Computed values

compound  symmetry  system  functional  birefringent walk-off at the best phase-matching orientation for a 1064 nm pump [°]  birefringence at 1064 nm  shortest phase-matched second-harmonic wavelength [nm]
tetragonal lithium calcium silicate  I-42m, no. 121  wavelength: 1064  crystal optics for second-harmonic generation (r²SCAN's bands, shifted to HSE06's gap)  0.5  0.019  474
trigonal GaNHF  P3m1, no. 156  wavelength: 1064  crystal optics for second-harmonic generation (r²SCAN+rVV10's bands, shifted to HSE06's gap)  4.2  0.157  246
rhombohedral NaLiV2O6  R3, no. 146  wavelength: 1064  crystal optics for second-harmonic generation (r²SCAN's bands, shifted to HSE06's gap)  8.1  0.270  349
RbCaIrH6  P3m1  wavelength: 1064  crystal optics for second-harmonic generation (r²SCAN's bands, shifted to HSE06's gap)  4.8  0.152  283
NaThTeF3  P3m1  wavelength: 1064  crystal optics for second-harmonic generation (r²SCAN's bands, shifted to HSE06's gap)  10.4  0.323  419
HgV2TeO8  P-4  wavelength: 1064  crystal optics for second-harmonic generation (r²SCAN's bands, shifted to HSE06's gap)  3.7  0.111  393
SrTa2V2O11  Cm  wavelength: 1064  crystal optics for second-harmonic generation (r²SCAN's bands, shifted to HSE06's gap)  3.8  0.122  366
Rb2ThF6  P-62m  wavelength: 1064  crystal optics for second-harmonic generation (r²SCAN's bands, shifted to HSE06's gap)  0.9  0.028  277